Q: What does DFT-HSE06 give for the Si–Ti complex (Si(Al)–Ti(Al)) in aluminum nitride (AlN) (charge -1, spin 3/2, about C1 symmetry, nucleus: Al with 4 N at 1.85 to 1.91 Å, 5.24 Å from the atom with the most spin)?
A: The quadrupole coupling eQVzz/h of ²⁷Al is -3.35 MHz, the field-gradient asymmetry η is 0.68, the net spin on the atom (in its Voronoi cell) is 0.017 electrons, the net s spin on the atom (in its PAW sphere) is 0.006 electrons, the net p spin on the atom (in its PAW sphere) is 0.005 electrons and the net d spin on the atom (in its PAW sphere) is 0.001 electrons.

Task: estimate the DFT-HSE06 result for the Hf–Zr complex (Hf(Al)–Zr(Al)) in alpha-Al2O3 (charge -1, spin 1/2, about C1 symmetry, nucleus: Al with 6 O at 1.82 to 1.99 Å, 3.23 Å from the atom with the most spin).
Answer: quadrupole coupling eQVzz/h of ²⁷Al -4.44 MHz, field-gradient asymmetry η 0.44, net spin on the atom (in its Voronoi cell) 0.007 electrons, net s spin on the atom (in its PAW sphere) 0.002 electrons and net d spin on the atom (in its PAW sphere) 0.002 electrons